DFT results

SmBi [Fm$\bar{3}$m, no. 225]; GGA-PBEsol; Hubbard-I f-to-conduction-band excitation energy: 6.4 eV
EuTiO$_{3}$(OH) [C2/m, no. 12]; GGA-PBEsol; Hubbard-I f-to-conduction-band excitation energy: 8.4 eV
LiYbSi2O6 [C2/c]; GGA-PBEsol; Hubbard-I f-to-conduction-band excitation energy: 8.0 eV
ThUSb$_{2}$As$_{2}$ [I4/mmm, no. 139]; GGA-PBEsol; Hubbard-I f-to-conduction-band excitation energy: 3.9 eV
SmTlPb2 [I4/mmm]; GGA-PBEsol; Hubbard-I f-to-conduction-band excitation energy: 5.9 eV
EuWO$_{4}$Cl [C2/m, no. 12]; GGA-PBEsol; Hubbard-I f-to-conduction-band excitation energy: 8.5 eV
Nd$_{2}$AlO$_{3}$N [I4mm, no. 107]; GGA-PBEsol; Hubbard-I f-to-conduction-band excitation energy: 6.4 eV
KEuAlNbO6 [P1]; GGA-PBEsol; Hubbard-I f-to-conduction-band excitation energy: 8.6 eV